Computed values

AuPd3Zn4 (space group P4/mmm, no. 123), (110) surface, d_slab = 10.2 Å by PET-OMat-S (machine-learned potential) → surface formation energy 1.07 J m⁻²
CoMoTa2 (space group P4/mmm, no. 123), (110) surface, d_slab = 6.7 Å by EAM (force field) → surface formation energy 2.16 J m⁻²
SrAgCrTe3 (space group P21/m), (010) surface, 8.4 Å film by LDA (remark: doubtful: it includes the strain energy of another functional's geometry) → surface formation energy 0.67 J m⁻²
AgCu2La8 (space group C2/m, no. 12), (010) surface, d_slab = 7.7 Å by r²SCAN → mean nearest-neighbour distance 2.939 Å, extent of the slab's atomic coordinates along the surface normal 5.997 Å, shortest nearest-neighbor distance 2.797 Å
AgRb2Se4V (space group Fddd, no. 70), (100) surface, d_slab = 7.4 Å by r²SCAN → E_vac − E_VBM 4.07 eV
GeO8SrV2 (space group C2/m, no. 12), (110) surface, d_slab = 9.2 Å by HSE → calculated direct gap E_g,dir 4.370 eV
CaMg2Cu2 (space group I4/mmm), (100) surface, 8.3 Å film by GGA-PBEsol → surface formation energy 0.90 J m⁻²
CoNiPt2 (space group I4/mmm, no. 139) by r²SCAN → atomic volume 13.3 A^3/atom
ClSbSe (space group R-3m, no. 166), two-dimensional crystal, 2 layers thick by TASK → electron band mass 0.22 m_0
F6MoSr (space group I4/m, no. 87), (110) surface, d_slab = 8.7 Å by SevenNet-0 (machine-learned potential) → surface formation energy 0.27 J m⁻²
AsGa6Sb5 (space group R3, no. 146), neutral Sb vacancy (VSb) (site 2 of 3), 24 atoms per supercell, pure elements as reference by r²SCAN → defect formation enthalpy ΔH_f 2.89 eV
AsGa3InSb3 (space group Pmm2, no. 25), neutral As vacancy (VAs), 32 atoms per supercell, pure elements as reference by LDA (remark: doubtful: it includes the strain energy of another functional's geometry) → defect formation enthalpy ΔH_f 2.62 eV